Simulation summary

r2SCAN-D4//ωB97X-D3(BJ) run on the gas-phase dissociative electron attachment e⁻ + InMe3(CO) → InMe2(CO) + CH3⁻ (remark: not checked against measurements) finished: 0 K thermochemical threshold energy = 2.58 eV